First-principles data

| Crystal | Symmetry | System | Method | Remark | Result |
|---|---|---|---|---|---|
| Ge₉Si₅ | R3m | +0.8% biaxial strain parallel to (0001) | DFT-PBE | - | E_strain 1.556 meV atom⁻¹; ⟨σ_∥⟩ (tension positive) 1.355 GPa |
| Ge₂Si₄W₃ | Cm | - | optB86b-vdW | doubtful: it includes the strain energy of another functional's geometry | ΔE_f -0.2 eV per atom |
| Sr2RuPbO6 | I4/m | - | LAK | - | total magnetic moment per atom 0.3 μB/atom |
| AsGa₄P₂Sb | P4̄2m | - | DFT-PBEsol | - | average volume per atom 23 A^3/atom |
| CaMg2PBi | P3m1 | - | GW (G0W0@PBE) | - | theoretical min. direct gap 1.177 eV |
| titanium vanadium niobium oxide TiV₂NbO₈ | Cmm2 | applied [001]–[100] shear of +3% | r2SCAN+rVV10 | - | total magnetic moment per atom 0.2 μB/atom |
| yttrium scandium indium nitride YScInN₃ | P3̄m1 | +3% biaxial strain parallel to (0001) | PET-OMAD-S (machine-learned potential) | - | E_strain 25.45 meV atom⁻¹; ⟨σ_∥⟩ (tension positive) 10.31 GPa |
| hafnium tin oxide Hf₃SnO₈ | C2/c | - | SevenNet-l3i5 (machine-learned potential) | - | ΔE_f -3.0 eV per atom |
| CdCu₄Se₈Si₂Zn | Pm | - | DFT-PBE | - | average volume per atom 23 A^3/atom |
| MoReSe4 | P-6m2 | - | DFT-PBEsol | - | electronic density of states near the Fermi level (within about 0.2 eV) 0.542 states/eV per atom |
| copper gallium aluminum oxide Cu₂GaAlO₄ | P3̄m1 | - | DFT-PBEsol | - | bulk modulus K 174 GPa |
| BiSbTe4 | P-6m2 | - | DFT-PBE | doubtful: it includes the strain energy of another functional's geometry | ΔE_f 0.1 eV per atom |